DFT results

compound; space group; system; method; remark; result
CsP4F13; I-4; -1.5% uniaxial strain along [001]; SevenNet-l3i5 (machine-learned potential); -; "E_strain 0.164 meV/atom; uniaxial tensile stress (negative in compression) -0.186 GPa"
Ir2PtNiSi4 (iridium platinum nickel silicide); Pm; +1.2% uniaxial strain along [100]; PET-OMat-S (machine-learned potential); -; "E_strain 1.424 meV/atom; uniaxial tensile stress (negative in compression) 2.755 GPa"
ZnGaPS; R3m; -0.5% biaxial strain in the (0001) plane; r2SCAN; -; "E_strain 0.680 meV/atom; average in-plane stress (tensile positive) -0.946 GPa"
Cu2ZnGeTe4; I-42m; +2% biaxial strain in the (100) plane, other dimensions held; r2SCAN; -; "E_strain 7.387 meV/atom; average in-plane stress (tensile positive) 2.151 GPa"
RbGeBrI2; Cm; +3.6% uniaxial strain along [001], other dimensions held; PBE; doubtful; E_strain 2.177 meV/atom
PbO (lead oxide); -; nanosheet, +3% biaxial strain in its plane; PET-OMat-S (machine-learned potential); -; "E_strain 12.06 meV/atom; mean in-plane 2D stress (positive = tensile) 1.458 N/m"
HfSnS2Se2; -; nanosheet, +0.5% uniaxial strain along a shortest lattice vector; PBEsol; -; "E_strain 0.152 meV/atom; σ_2D (uniaxial, tensile positive) 0.327 N/m"
ordered In0.5Al1.5O3; R3; +1.6% biaxial strain in the (0001) plane; MACE-MPA-0 (machine-learned potential); -; "E_strain 7.173 meV/atom; average in-plane stress (tensile positive) 7.156 GPa"